First-principles data

We ran HSE06 with spin–orbit coupling on Hf2Pt2InSb [I-42d, #122] and found that its undoped conductivity over relaxation time (600 K) is 0.00020 ×10¹⁸ per Ω m s and its undoped conductivity over relaxation time (900 K) is 0.013 ×10¹⁸ per Ω m s. We ran HSE06 on CaSb2O4 [C2/m, #12] and found that its electronic permittivity is 4.17, its refractive index is 2.04, its birefringence is 0.235, its reflectance below the gap is 0.117 and its electronic polarisability is 14.0 Å³ per formula unit.